Sb on Ga's site in zinc-blende GaP (F-43m) (charge -1, spin 1/2, about C3v symmetry, nucleus: P with 4 Ga at 2.36 to 2.37 Å, 3.85 Å from the atom with the most spin, mean of 3 alike) was studied in HSE06 (remark: the isotropic part lacks core polarization), where its isotropic ³¹P hyperfine coupling a equals 52.1 MHz and its axial ³¹P hyperfine coupling b (A∥ = a + 2b) equals 1.95 MHz.